Simulation summary

hybrid DFT (HSE06) predicts that monoclinic Ag₂Au₃S₅ (C2/m) has a theoretical energy gap of 1.10 eV. r2SCAN+rVV10 gives triclinic Hf₂Br₆Cl (001) (P1̄) (against: TiO2) an IE (semilocal DFT) of 4.74 eV and a semi-local DFT electron affinity (EA) of 4.25 eV. PBEsol predicts that SiO2: α-quartz with 1 Ge and 3 O added, and 1 Si removed, structure f059d4 has an energy difference ΔE with respect to the starting configuration of -2.35 eV. r2SCAN gives MoS₂ (dopant: Nb, doping density: 10^20.5/cm³, growth: 400 °C at anion share 0.3) (remark: an upper limit) a base-10 logarithm of the compensating charge per cubic centimeter of 12.